Formula; System; Method; Remark; Binding energy offset of the nickel 2p3/2 photoemission peak from the substrate's own peak [eV]; Initial-state component of the Ni 2p3/2 binding energy shift with respect to the substrate line [eV]; Final-state term of ΔE_B(Ni 2p3/2) relative to the substrate peak [eV]
clean NiSi(010) (Pnma setting, b the shortest axis); "surface Ni atom (bonded to 4 Si, and to C of the adsorbate; 0.3 Å above the adsorbate-free surface's top heavy atom; one of 2 alike) beside intact adsorbed W(CO)6, adsorbed at a surface density of 0.89 × 10¹⁴ per cm²"; r2SCAN ΔSCF on r2SCAN+rVV10 geometries; "its lab check passed, but had no case like this; the thin slab distorts; the surface is metastable, as it has a lower form; a bond of the surface opens"; -0.36; -0.37; 0.01